Relaxed structures from a DFT study of the reaction Si-O + H2 → Si-H + H-O of one molecule with one Si-O bond in amorphous Si4O5N2

They can include metastable forms, forms that only their symmetry keeps from distorting, and reference structures, such as a clean host or a free molecule. Many lattices were held, and may come from another functional. Learned potentials proposed many of the starting structures, and made any amorphous part.

A cell of the film with the gas or its products, at a minimum along the reaction's path (2 H, 20 N, 50 O and 40 Si atoms), relaxed in r2SCAN+rVV10:
112
Lattice="11.6314 -0.2561 0.1706 -0.2457 10.8403 -0.216 0.1691 -0.2202 11.2723" pbc="T T T"
Si 8.284 3.387 0.133
O 3.523 6.31 0.091
O 6.659 9.732 0.205
N 11.217 9.123 0.485
N 8.35 8.071 0.624
O 7.823 4.801 0.805
O 2.014 8.18 0.824
O 10.649 0.804 0.894
O 5.269 0.995 0.851
O 5.315 4.862 1.046
H 8.06 0.745 1.315
N 2.646 1.869 1.26
Si 9.839 8.467 1.329
O 9.056 2.675 1.373
Si 2.995 7.052 1.441
Si 0.622 8.676 1.495
H 7.403 0.854 1.648
Si 7.564 9.414 1.561
O 0.165 3.044 1.817
Si 4.105 1.323 1.937
Si 6.677 4.981 1.915
Si 10.391 1.955 1.976
N 10.876 7.406 2.198
O 4.245 7.534 2.393
N 9.059 9.659 2.368
Si 1.598 2.575 2.455
O 2.058 6.244 2.465
O 6.64 6.433 2.62
O 6.437 9.642 2.695
O 4.532 2.58 2.852
N 1.089 9.523 2.868
O 3.784 0.078 2.968
O 6.792 3.848 3.061
O 2.066 3.864 3.333
Si 5.31 6.891 3.439
N 1.438 1.343 3.629
N 10.204 1.352 3.563
Si 1.455 5.312 3.632
Si 2.36 -0.114 3.741
O 6.601 1.329 3.681
O 11.458 5.145 3.662
Si 10.685 6.585 3.678
Si 5.845 2.739 3.754
Si 9.615 -0.251 3.979
O 9.138 6.33 4.145
Si 6.723 -0.197 4.173
O 4.66 5.584 4.204
Si 0.341 9.38 4.43
Si 11.571 1.093 4.63
O 5.883 7.836 4.609
N 10.75 10.303 4.763
N 7.973 10.542 4.779
N 11.521 7.523 4.884
O 5.238 10.282 4.914
O 1.735 5.854 5.166
N 1.814 10.069 5.161
N 5.418 3.178 5.355
Si 5.387 4.919 5.514
O 6.88 5.528 5.484
Si 8.459 5.781 5.524
O 0.135 2.311 5.738
Si 5.281 8.856 5.686
O 9.111 4.34 5.85
Si 0.775 6.944 5.923
O 3.796 8.411 6.005
O 9.1 1.85 6.393
Si 8.202 0.528 6.505
Si 2.505 9.246 6.507
O 6.733 1.165 6.7
Si 5.414 2.087 6.706
O 8.773 6.802 6.745
O 4.657 5.357 6.889
O 1.492 8.037 6.87
O 6.137 8.978 7.03
O 4.24 1.005 7.061
Si 9.065 3.313 7.082
O 11.296 6.058 7.075
Si 11.546 1.989 7.512
Si 10.049 6.889 7.745
N 8.314 10.441 7.697
O 11.14 0.423 7.827
O 10.32 8.489 7.938
O 2.926 9.937 7.944
N 10.487 3.271 7.977
O 1.3 2.642 8.092
N 5.337 3.044 8.081
O 7.868 3.718 8.128
Si 9.935 10.077 8.217
Si 4.508 4.535 8.287
Si 6.866 9.682 8.299
Si 4.25 0.26 8.546
O 2.95 4.616 8.666
O 9.83 5.888 9.037
Si 6.594 3.497 9.142
N 5.898 -0.102 9.212
Si 1.659 3.8 9.183
O 7.412 8.433 9.209
Si 10.501 4.394 9.279
O 0.433 4.809 9.506
N 5.588 4.887 9.585
O 10.153 10.227 9.806
N 3.965 1.192 9.979
O 9.606 3.636 10.394
O 1.34 0.42 10.518
Si 5.688 1.077 10.527
N 7.003 2.426 10.482
O 1.983 3.025 10.543
Si 7.256 8.078 10.773
Si 2.512 1.528 10.852
Si 5.223 5.645 11.052
O 6.126 6.982 11.062
Si 11.533 -0.446 11.173

A cell of the film with the gas or its products, at a minimum along the reaction's path (2 H, 20 N, 50 O and 40 Si atoms), relaxed in r2SCAN+rVV10:
112
Lattice="11.6314 -0.2561 0.1706 -0.2457 10.8403 -0.216 0.1691 -0.2202 11.2723" pbc="T T T"
Si 8.288 3.326 0.144
O 3.65 6.393 0.117
O 5.935 9.415 0.18
N 8.321 8.533 0.533
N 11.238 9.112 0.45
O 5.285 1.04 0.832
O 2.03 8.174 0.831
O 7.872 4.731 0.863
H 5.336 9.182 0.907
H 7.978 0.317 0.979
O 10.786 0.775 0.989
O 5.333 4.765 1.076
N 2.662 1.913 1.262
Si 9.837 8.563 1.349
O 9.007 2.509 1.355
Si 3.051 7.091 1.462
Si 0.618 8.671 1.474
Si 7.752 9.893 1.498
O 0.147 3.079 1.848
Si 4.122 1.352 1.926
Si 6.704 4.967 1.932
Si 10.397 1.931 2.018
N 10.844 7.413 2.164
O 4.318 7.623 2.379
Si 1.596 2.603 2.454
O 2.151 6.271 2.502
N 9.179 9.695 2.476
O 6.668 6.442 2.586
O 6.537 9.827 2.594
N 1.071 9.544 2.842
O 3.789 0.063 2.9
O 4.574 2.563 2.882
O 6.817 3.905 3.133
O 2.077 3.89 3.329
Si 5.376 6.942 3.431
N 1.472 1.367 3.632
N 10.237 1.387 3.63
O 11.486 5.191 3.628
Si 1.476 5.34 3.635
Si 2.375 -0.107 3.702
O 6.721 1.414 3.727
Si 10.685 6.615 3.666
Si 5.883 2.768 3.779
Si 9.683 -0.227 4.068
Si 6.799 -0.128 4.159
O 4.692 5.666 4.215
O 9.149 6.351 4.163
Si 0.37 9.404 4.43
O 5.975 7.913 4.565
Si 11.623 1.132 4.669
N -0.099 7.805 4.703
N 10.819 10.348 4.843
N 8.012 10.554 4.825
O 5.282 10.329 4.857
N 1.871 10.069 5.118
O 1.729 5.865 5.176
N 5.418 3.221 5.361
Si 5.395 4.962 5.523
O 6.888 5.579 5.523
Si 8.471 5.815 5.547
Si 5.339 8.913 5.65
O 0.186 2.361 5.769
O 9.119 4.37 5.863
Si 0.781 6.972 5.923
O 3.859 8.44 5.966
O 9.118 1.875 6.42
Si 8.215 0.555 6.536
Si 2.558 9.262 6.473
O 6.744 1.197 6.697
Si 5.417 2.11 6.689
O 8.792 6.834 6.771
O 1.536 8.062 6.84
O 4.646 5.375 6.897
O 4.239 1.028 7.03
O 6.169 9.035 7.012
Si 9.078 3.343 7.093
O 11.314 6.112 7.105
Si 11.552 2.015 7.535
N 8.315 10.477 7.742
O 11.139 0.451 7.832
Si 10.059 6.918 7.784
O 2.956 9.953 7.918
N 10.496 3.303 7.994
O 10.312 8.52 8.006
O 1.296 2.651 8.139
N 5.336 3.051 8.068
O 7.875 3.749 8.131
Si 4.49 4.532 8.281
Si 6.848 9.731 8.313
Si 9.939 10.119 8.255
Si 4.248 0.302 8.527
O 2.935 4.633 8.669
Si 6.595 3.504 9.125
O 9.828 5.899 9.065
N 5.89 -0.037 9.189
Si 1.65 3.826 9.21
Si 10.495 4.403 9.313
O 7.305 8.518 9.301
O 0.427 4.835 9.538
N 5.557 4.857 9.583
O 10.177 10.322 9.834
N 3.96 1.241 9.961
O 9.622 3.61 10.426
O 1.382 0.431 10.507
Si 5.678 1.129 10.506
N 7.006 2.436 10.463
O 1.981 3.064 10.575
Si 7.139 8.061 10.84
Si 2.521 1.564 10.855
Si 5.286 5.554 11.082
O 6.454 6.663 11.121
Si 11.581 -0.433 11.182

A cell of the film after the reaction (2 H, 20 N, 50 O and 40 Si atoms), relaxed in r2SCAN+rVV10:
112
Lattice="11.6314 -0.2561 0.1706 -0.2457 10.8403 -0.216 0.1691 -0.2202 11.2723" pbc="T T T"
Si 8.29 3.324 0.145
O 3.663 6.404 0.116
O 5.882 9.393 0.157
N 11.233 9.107 0.445
N 8.309 8.545 0.538
O 5.288 1.043 0.832
O 2.024 8.167 0.829
O 7.876 4.726 0.871
H 5.325 9.172 0.919
H 7.965 0.32 0.977
O 10.793 0.771 0.994
O 5.335 4.762 1.075
N 2.665 1.915 1.261
Si 9.832 8.562 1.346
O 9.011 2.503 1.352
Si 3.053 7.092 1.461
Si 0.613 8.667 1.472
Si 7.765 9.904 1.508
O 0.149 3.08 1.848
Si 4.124 1.352 1.925
Si 6.704 4.966 1.934
Si 10.401 1.932 2.019
N 10.838 7.412 2.162
O 4.314 7.626 2.385
Si 1.599 2.604 2.454
O 2.153 6.264 2.495
N 9.188 9.701 2.478
O 6.665 6.441 2.587
O 6.538 9.83 2.588
N 1.067 9.543 2.837
O 3.789 0.061 2.896
O 4.573 2.56 2.885
O 6.815 3.906 3.136
O 2.077 3.888 3.333
Si 5.375 6.943 3.433
N 1.474 1.366 3.63
N 10.24 1.391 3.632
O 11.486 5.192 3.626
Si 1.476 5.34 3.634
Si 2.375 -0.109 3.697
O 6.723 1.414 3.726
Si 10.682 6.615 3.665
Si 5.883 2.768 3.781
Si 9.687 -0.223 4.072
Si 6.799 -0.128 4.157
O 4.691 5.666 4.218
O 9.147 6.35 4.164
Si 0.37 9.404 4.428
O 5.977 7.914 4.566
Si 11.627 1.134 4.67
N -0.101 7.805 4.7
N 10.822 10.351 4.846
N 8.012 10.554 4.823
O 5.282 10.328 4.854
N 1.874 10.066 5.113
O 1.729 5.868 5.174
N 5.417 3.221 5.362
Si 5.394 4.961 5.525
O 6.887 5.579 5.527
Si 8.47 5.816 5.549
Si 5.341 8.913 5.65
O 0.19 2.362 5.77
O 9.12 4.372 5.863
Si 0.78 6.973 5.92
O 3.861 8.441 5.968
O 9.118 1.875 6.418
Si 8.215 0.556 6.536
Si 2.558 9.262 6.471
O 6.743 1.196 6.694
Si 5.418 2.109 6.689
O 8.791 6.836 6.771
O 1.536 8.064 6.838
O 4.644 5.373 6.898
O 4.239 1.028 7.029
O 6.171 9.037 7.012
Si 9.079 3.343 7.092
O 11.314 6.115 7.103
Si 11.553 2.016 7.536
N 8.316 10.478 7.742
O 11.14 0.452 7.832
Si 10.059 6.919 7.785
O 2.955 9.954 7.916
N 10.496 3.302 7.994
O 10.311 8.521 8.009
O 1.298 2.652 8.138
N 5.337 3.049 8.069
O 7.876 3.748 8.13
Si 4.49 4.529 8.283
Si 6.848 9.733 8.315
Si 9.939 10.12 8.256
Si 4.248 0.303 8.526
O 2.937 4.631 8.674
Si 6.597 3.503 9.125
O 9.829 5.899 9.064
N 5.891 -0.033 9.186
Si 1.649 3.825 9.211
Si 10.495 4.403 9.313
O 7.305 8.525 9.306
O 0.427 4.835 9.537
N 5.558 4.856 9.583
O 10.176 10.327 9.835
N 3.96 1.241 9.961
O 9.622 3.612 10.426
O 1.385 0.426 10.51
Si 5.679 1.13 10.506
N 7.008 2.436 10.463
O 1.975 3.061 10.576
Si 7.124 8.066 10.845
Si 2.521 1.562 10.855
Si 5.295 5.555 11.082
O 6.479 6.646 11.119
Si 11.581 -0.435 11.182

A cell of the film with the gas or its products, at a minimum along the reaction's path (2 H, 20 N, 50 O and 40 Si atoms), relaxed in r2SCAN+rVV10:
112
Lattice="11.6007 0.2662 -0.1371 0.2662 11.3805 0.1104 -0.1371 0.1104 11.2703" pbc="T T T"
O 8.364 3.077 0.313
N 5.776 4.045 0.458
O 10.617 6.402 0.521
Si 4.781 7.861 0.462
Si 4.15 3.402 0.605
O 5.9 6.704 0.59
O 3.077 4.608 0.653
O 3.346 7.212 0.833
Si 2.275 6.002 0.856
O 10.139 9.194 1.024
Si 4.371 10.649 1.1
Si 7.169 3.504 1.335
O 4.872 9.148 1.427
N 0.155 0.673 1.584
N 9.05 11.579 1.648
O 5.205 0.21 1.656
O 2.928 11.08 1.686
O 4.084 2.596 2.002
Si 11.13 5.974 1.978
Si 10.234 0.922 2.196
O 10.764 4.393 2.207
Si 9.43 10.023 2.23
N 6.697 2.22 2.327
N 1.261 5.935 2.297
O 8.053 4.457 2.363
Si 1.504 0.119 2.583
Si 5.173 1.534 2.572
Si 7.898 1.12 2.796
N 9.401 2.126 3.024
Si 9.434 3.848 3.004
O 10.202 6.827 2.983
O 10.664 10.785 3.226
N 8.739 9.088 3.449
O 1.877 1.271 3.64
H 4.304 9.636 3.606
O 1.463 10.145 3.584
O 2.182 3.857 3.789
Si 1.794 5.421 3.882
O 4.654 1.158 4.034
H 3.806 9.992 4.023
N 7.511 11.468 3.974
Si 9.734 7.877 4.1
O 6.317 8.581 4.054
Si 7.361 9.888 4.313
Si 11.742 10.133 4.335
O 9.674 4.412 4.508
O 3.077 6.231 4.488
Si 1.916 2.523 4.674
N 11.251 8.557 4.75
N 0.49 5.583 5.054
Si 11.096 4.467 5.283
O 8.96 7.156 5.312
N 0.406 2.725 5.433
O 11.637 11.203 5.523
Si 4.278 1.039 5.566
Si 5.92 8.42 5.638
O 4.345 8.183 5.803
N 3.144 2.311 5.891
Si 3.346 6.942 5.942
Si 0.39 7.086 5.944
N 6.773 9.847 6.013
O 3.642 11.098 6.057
O 1.895 7.552 6.358
O 5.586 0.97 6.529
O 6.638 7.216 6.49
Si 8.229 7.187 6.775
N 10.784 4.309 6.968
O 3.97 5.92 7.034
Si 0.097 2.607 7.145
Si 11.688 11.255 7.135
N 11.069 7.177 7.244
Si 6.754 11.08 7.167
O 11.1 1.415 7.463
Si 2.945 2.539 7.584
O 8.783 8.473 7.629
Si 3.128 10.955 7.594
N 8.677 5.844 7.706
O 10.781 10.068 7.724
O 1.576 10.584 7.699
O 8.252 11.556 7.68
O 6.288 4.623 7.848
Si 10.38 5.668 7.848
O 1.433 2.977 7.976
Si 4.732 5.01 8.137
Si 10.353 8.546 8.08
O 3.944 3.62 8.194
O 3.939 9.751 8.271
N 3.159 1.033 8.37
Si 7.692 4.847 8.647
N 6.352 10.641 8.858
O 8.563 3.513 9.007
Si 7.916 11.232 9.27
O 10.827 5.577 9.396
Si 4.914 10.018 9.541
O 4.71 5.679 9.632
N 10.691 8.311 9.77
O 7.768 1.226 9.984
O 8.85 10.168 10.041
Si 2.972 1.071 10.084
O 7.303 5.569 10.07
Si 8.755 2.472 10.248
O 4.965 8.561 10.251
Si 11.215 6.791 10.392
O 1.37 1.053 10.477
O 10.319 2.011 10.478
O 11.35 10.869 10.631
O 3.591 2.441 10.718
Si 10.237 9.683 10.712
N 4.104 11.044 10.694
Si 5.859 5.588 10.802
O 1.197 6.417 10.843
Si -0.079 0.732 11.099

A cell of the film with the gas or its products, at a minimum along the reaction's path (2 H, 20 N, 50 O and 40 Si atoms), relaxed in r2SCAN+rVV10:
112
Lattice="11.6007 0.2662 -0.1371 0.2662 11.3805 0.1104 -0.1371 0.1104 11.2703" pbc="T T T"
O 8.314 3.089 0.364
N 5.718 4.041 0.509
Si 4.685 7.854 0.515
O 10.541 6.426 0.57
H 7.47 9.236 0.619
Si 4.1 3.384 0.657
O 3.015 4.579 0.725
O 5.803 6.694 0.655
O 3.249 7.19 0.831
Si 2.198 5.969 0.892
O 10.136 9.219 1.072
Si 4.324 10.64 1.156
H 7.27 8.92 1.267
Si 7.113 3.504 1.385
O 4.714 9.119 1.514
N 0.114 0.673 1.626
O 5.2 0.162 1.704
N 9.012 11.588 1.702
O 2.91 11.124 1.762
O 4.04 2.547 2.036
Si 11.063 5.989 2.022
Si 10.197 0.928 2.247
O 10.698 4.409 2.246
N 1.195 5.932 2.34
Si 9.392 10.029 2.272
N 6.649 2.214 2.372
O 7.989 4.459 2.417
Si 1.459 0.123 2.635
Si 5.137 1.496 2.613
Si 7.866 1.135 2.849
O 10.142 6.844 3.031
N 9.364 2.139 3.068
Si 9.378 3.859 3.05
O 10.634 10.792 3.276
N 8.699 9.112 3.509
O 1.444 10.133 3.623
O 1.803 1.275 3.695
O 2.126 3.859 3.836
Si 1.731 5.422 3.926
O 4.591 1.095 4.064
O 6.232 8.67 4.061
N 7.492 11.508 4.056
Si 9.689 7.896 4.153
Si 7.322 9.927 4.364
Si 11.718 10.132 4.376
O 3.012 6.234 4.53
O 9.617 4.423 4.554
Si 1.855 2.526 4.722
N 11.21 8.562 4.798
N 0.433 5.586 5.103
Si 11.036 4.472 5.332
O 8.907 7.171 5.357
N 0.346 2.732 5.479
Si 4.213 1.014 5.601
Si 5.85 8.453 5.644
O 11.631 11.2 5.568
O 4.271 8.214 5.786
N 3.089 2.296 5.927
Si 3.29 6.961 5.974
Si 0.336 7.087 5.995
N 6.729 9.855 6.062
O 3.58 11.075 6.099
O 1.839 7.556 6.41
O 6.568 7.234 6.483
O 5.519 0.963 6.573
Si 8.154 7.198 6.807
N 10.72 4.308 7.017
O 3.931 5.961 7.078
Si 0.035 2.604 7.189
Si 6.702 11.086 7.216
Si 11.646 11.249 7.181
N 11.005 7.174 7.289
O 11.041 1.408 7.502
Si 2.89 2.533 7.62
Si 3.08 10.946 7.643
N 8.596 5.848 7.733
O 8.717 8.471 7.68
O 10.724 10.062 7.75
O 8.198 11.571 7.725
O 1.527 10.581 7.775
O 6.218 4.632 7.899
Si 10.299 5.669 7.886
O 1.375 2.961 8.016
Si 10.292 8.546 8.123
O 3.868 3.64 8.214
Si 4.663 5.026 8.18
O 3.902 9.748 8.322
N 3.117 1.03 8.412
Si 7.622 4.86 8.696
N 6.31 10.646 8.914
O 8.498 3.529 9.059
Si 7.875 11.245 9.316
O 10.712 5.581 9.444
Si 4.87 10.022 9.596
O 4.635 5.677 9.685
N 10.647 8.318 9.812
O 7.723 1.236 10.035
Si 2.93 1.073 10.127
O 7.228 5.586 10.118
O 8.825 10.188 10.08
Si 8.705 2.486 10.298
O 4.92 8.573 10.322
Si 11.136 6.785 10.435
O 1.33 1.069 10.526
O 10.271 2.024 10.525
O 3.558 2.444 10.747
O 11.321 10.883 10.656
N 4.056 11.045 10.748
Si 10.212 9.696 10.753
Si 5.784 5.589 10.856
O 1.115 6.349 10.876
Si 11.479 1.012 11.004

A cell of the film with the gas or its products, at a minimum along the reaction's path (2 H, 20 N, 50 O and 40 Si atoms), relaxed in r2SCAN+rVV10:
112
Lattice="11.6007 0.2662 -0.1371 0.2662 11.3805 0.1104 -0.1371 0.1104 11.2703" pbc="T T T"
O 8.252 2.974 0.299
Si 4.738 7.883 0.449
N 5.729 4.045 0.506
O 10.592 6.52 0.55
Si 4.1 3.416 0.639
O 5.846 6.717 0.607
O 3.038 4.635 0.719
O 3.306 7.253 0.845
Si 2.237 6.038 0.888
O 10.038 9.255 1.019
Si 4.395 10.684 1.082
Si 7.134 3.484 1.362
O 4.866 9.167 1.436
O 5.255 0.277 1.564
N 8.696 0.263 1.646
N 0.141 0.658 1.566
O 2.977 11.101 1.74
O 4.05 2.595 2.033
Si 11.089 6.109 2.017
Si 10.216 0.95 2.186
O 10.766 4.519 2.215
O 8.059 4.484 2.301
N 1.229 6.033 2.33
Si 9.367 10.068 2.254
N 6.682 2.266 2.463
Si 1.495 0.123 2.581
Si 5.158 1.542 2.568
Si 7.963 1.263 2.993
N 9.477 2.228 2.99
Si 9.446 3.936 2.98
O 10.12 6.936 3.014
O 10.658 10.786 3.204
H 6.225 9.972 3.309
H 5.862 7.929 3.407
N 8.609 9.167 3.469
O 1.83 1.31 3.613
O 1.463 10.153 3.593
O 2.137 3.907 3.783
Si 1.753 5.472 3.902
O 4.634 0.987 3.981
O 6.225 7.547 4.216
Si 9.617 7.967 4.153
N 7.62 0.372 4.304
Si 7.326 10.222 4.252
Si 11.721 10.16 4.334
O 9.635 4.482 4.502
O 3.036 6.265 4.525
Si 1.87 2.559 4.65
N 11.172 8.61 4.784
N 0.443 5.633 5.06
Si 11.054 4.516 5.285
N 0.366 2.772 5.417
O 8.861 7.234 5.375
Si 4.195 0.973 5.514
O 11.641 11.245 5.512
Si 5.884 8.236 5.651
N 3.125 2.303 5.839
O 4.284 8.239 5.838
N 6.654 9.754 5.807
Si 3.288 6.989 5.976
Si 0.329 7.132 5.952
O 3.513 11.077 6.03
O 1.832 7.602 6.369
O 5.499 0.865 6.475
O 6.577 7.266 6.763
Si 8.188 7.228 6.869
N 10.759 4.348 6.974
Si 6.695 10.972 7.04
Si 0.059 2.637 7.127
O 3.926 5.975 7.076
Si 11.632 11.299 7.124
N 11.025 7.207 7.26
O 11.027 1.459 7.441
Si 2.931 2.543 7.541
Si 3.058 10.967 7.589
O 8.194 11.436 7.558
O 8.751 8.519 7.693
O 10.736 10.102 7.708
N 8.656 5.869 7.761
O 1.503 10.647 7.752
O 1.416 2.974 7.936
O 6.257 4.645 7.877
Si 10.356 5.694 7.877
Si 10.332 8.585 8.095
O 3.916 3.637 8.151
Si 4.698 5.033 8.15
O 3.843 9.749 8.271
N 3.146 1.048 8.352
Si 7.661 4.862 8.681
N 6.304 10.562 8.758
O 8.536 3.529 9.026
Si 7.867 11.18 9.159
O 10.809 5.607 9.426
Si 4.864 10.014 9.5
O 4.664 5.659 9.668
O 7.735 1.198 9.839
N 10.679 8.346 9.777
O 8.799 10.167 10.003
Si 2.947 1.091 10.068
O 7.262 5.561 10.114
Si 8.694 2.434 10.223
O 4.911 8.569 10.24
Si 11.194 6.832 10.41
O 1.342 1.048 10.461
O 10.265 2.001 10.488
O 11.301 10.879 10.62
O 3.537 2.464 10.738
Si 10.177 9.707 10.708
N 4.092 11.06 10.675
Si 5.816 5.58 10.838
O 1.173 6.427 10.863
Si -0.111 0.734 11.086

A cell of the film with the gas or its products, at a minimum along the reaction's path (2 H, 20 N, 50 O and 40 Si atoms), relaxed in r2SCAN+rVV10:
112
Lattice="11.5754 -0.0399 0.2041 -0.0436 11.2367 -0.0769 0.205 -0.0752 11.602" pbc="T T T"
N 2.422 0.179 0.072
N 1.131 5.141 0.286
O 4.769 6.022 0.341
Si 11.462 6.28 0.282
O 3.147 8.778 0.29
O 0.617 7.753 0.447
O 8.913 1.246 0.522
O 8.947 7.992 0.454
Si 10.374 0.546 0.702
O 6.279 0.974 1.019
Si 1.948 8.305 1.257
O 6.068 8.744 1.392
N 10.271 5.958 1.548
Si 2.4 0.095 1.798
Si 4.14 6.006 1.843
Si 1.809 5.395 1.914
Si 9.454 7.473 1.905
O 11.089 3.141 2.032
N 2.647 6.901 1.976
N 1.466 9.812 2.029
O 3.936 11.075 2.064
N 3.248 4.472 2.188
N 10.954 0.376 2.323
Si 5.29 0.804 2.304
O 10.464 8.689 2.437
N 1.889 1.652 2.466
Si 10.684 4.642 2.623
Si 0.16 1.892 2.686
O 4.641 2.231 2.739
Si 6.424 7.826 2.682
O 5.352 6.587 2.76
Si 11.418 9.987 2.753
N 8.093 7.301 2.919
Si 3.163 2.889 2.972
N 0.595 5.298 3.115
O 6.172 0.1 3.444
O 9.628 4.3 3.835
N 6.502 8.716 4.168
O 11.525 10.104 4.368
N 11.398 2.344 4.526
Si 8.042 7.991 4.51
N 2.716 3.086 4.625
Si 6.227 10.323 4.618
Si 0.531 5.843 4.74
O 9.086 9.196 4.675
O 8.642 1.973 4.816
Si 9.838 3.074 4.902
Si 1.095 3.011 5.279
O 10.616 6.514 5.297
Si 10.311 9.943 5.395
N 1.352 7.131 5.515
O 4.945 10.366 5.596
O 7.363 11.004 5.568
O 0.667 4.532 5.682
O 8.083 6.957 5.745
Si 8.518 0.851 6.011
O 4.508 1.634 6.041
O 9.961 0.123 6.067
Si 3.286 2.663 6.204
Si 11.342 7.501 6.403
O 9.807 3.552 6.464
O 10.736 8.968 6.589
N 1.657 2.27 6.728
Si 4.785 0.253 6.813
Si 1.88 7.144 7.151
O 3.819 3.709 7.322
Si 7.976 6.645 7.321
O 2.629 8.548 7.291
O 3.41 11.04 7.51
N 8.387 1.541 7.568
O 7.173 5.265 7.577
O 2.816 5.968 7.641
N 0.27 7.205 7.813
O 5.959 0.41 7.918
Si 9.529 2.804 7.9
O 7.092 7.855 7.907
O 9.372 6.566 8.141
Si 3.425 9.579 8.175
Si 1 2.42 8.311
Si 2.991 4.575 8.412
O 4.957 9.109 8.38
O 10.947 2.296 8.471
O 6.299 2.939 8.479
Si 6.984 1.47 8.555
Si 7.197 4.235 8.83
Si 5.877 7.93 8.942
O 8.763 3.761 8.982
N 1.523 3.896 9.047
Si 10.548 7.176 9.122
O 1.61 1.213 9.242
O 4.985 6.616 9.187
O 2.786 9.723 9.624
O 9.875 8.575 9.684
H 2.513 6.929 9.866
H 2.009 7.468 9.942
N 3.652 4.654 10.006
O 7.332 1.216 10.117
O 6.545 4.848 10.181
Si 5.057 5.508 10.393
O 10.982 6.282 10.421
O 6.509 8.086 10.423
Si 2.153 4.101 10.685
Si 1.688 1.262 10.862
Si 3.512 10.046 11.017
O 5.137 10.225 11.04
Si 9.329 9.207 11.09
N 7.861 10.13 11.277
O 2.353 2.655 11.359
O 11.7 1.293 11.502
Si 6.397 9.274 11.491
Si 7.699 0.591 11.563
O 10.492 10.209 11.607

A cell of the film after the reaction (2 H, 20 N, 50 O and 40 Si atoms), relaxed in r2SCAN+rVV10:
112
Lattice="11.5754 -0.0399 0.2041 -0.0436 11.2367 -0.0769 0.205 -0.0752 11.602" pbc="T T T"
N 2.599 0.26 0.066
N 0.997 5.198 0.196
H 11.156 7.417 0.203
O 4.834 5.998 0.312
O 9.05 1.162 0.497
O 8.867 7.957 0.493
O 3.641 9.031 0.521
Si 10.482 0.418 0.694
O 6.439 0.998 1.053
Si 2.249 8.497 1.146
O 6.193 8.824 1.324
N 10.06 5.731 1.525
Si 2.523 0.155 1.8
Si 1.723 5.486 1.803
Si 4.117 6.045 1.772
N 2.622 6.961 1.792
Si 9.47 7.375 1.884
O 11.115 3.062 2.037
N 1.616 9.865 2.045
N 3.174 4.55 2.137
O 4.055 11.184 2.106
N 11.035 0.271 2.327
Si 5.404 0.917 2.316
O 10.652 8.518 2.349
N 1.947 1.68 2.442
O 4.705 2.362 2.646
Si 10.65 4.544 2.632
Si 6.437 7.882 2.611
Si 0.213 1.823 2.677
O 5.294 6.7 2.693
Si 11.541 9.88 2.754
Si 3.196 2.954 2.925
N 8.086 7.3 2.888
N 0.537 5.361 3.042
O 6.249 0.259 3.514
O 9.652 4.186 3.876
N 6.512 8.785 4.092
O 11.596 9.938 4.374
N 11.467 2.26 4.522
Si 8.021 8.004 4.452
N 2.792 3.075 4.602
O 9.137 9.146 4.588
Si 6.256 10.376 4.606
Si 0.513 5.833 4.7
O 8.709 1.868 4.841
Si 9.903 2.965 4.924
Si 1.163 2.976 5.245
O 10.565 6.4 5.3
Si 10.355 9.83 5.382
N 1.277 7.115 5.548
O 0.714 4.499 5.594
O 4.959 10.433 5.565
O 7.425 10.913 5.607
O 7.988 6.935 5.655
Si 8.596 0.749 6.036
O 10.043 0.024 6.054
O 4.576 1.686 6.162
Si 3.347 2.715 6.209
O 9.892 3.454 6.478
Si 11.232 7.36 6.457
O 10.647 8.843 6.605
N 1.72 2.282 6.716
Si 4.816 0.252 6.849
Si 7.905 6.587 7.217
Si 1.8 7.176 7.184
O 3.818 3.851 7.269
O 2.376 8.658 7.394
O 7.123 5.202 7.51
O 3.436 11.032 7.532
N 8.463 1.443 7.59
O 2.832 6.114 7.738
O 6.012 0.322 7.95
Si 9.58 2.733 7.915
O 9.342 6.497 7.945
N 0.209 7.053 7.85
O 7.107 7.81 7.876
O 4.908 8.971 8.168
Si 3.405 9.561 8.18
Si 1.055 2.432 8.295
O 6.325 2.852 8.409
Si 2.991 4.661 8.402
O 11.001 2.252 8.51
Si 7.042 1.402 8.556
Si 7.189 4.17 8.764
O 8.761 3.722 8.925
Si 5.86 7.898 8.868
N 1.525 3.938 8.996
Si 10.442 6.922 9.084
O 1.722 1.257 9.235
O 5.036 6.557 9.153
O 9.892 8.34 9.73
O 3.013 9.685 9.716
N 3.627 4.684 10.01
O 7.414 1.24 10.127
O 6.537 4.758 10.128
O 10.621 5.747 10.216
O 6.455 8.14 10.349
Si 5.077 5.47 10.367
Si 2.107 4.154 10.645
Si 1.789 1.282 10.856
O 5.369 10.424 10.918
Si 3.766 10.168 11.041
Si 9.381 9.104 11.081
H 0.875 8.942 11.218
N 7.985 10.119 11.192
O 0.232 1.191 11.288
O 2.303 2.728 11.366
O 1.523 8.255 11.428
Si 6.494 9.326 11.415
Si 7.81 0.575 11.546
O 10.607 10.066 11.581
Si 11.267 5.914 11.712
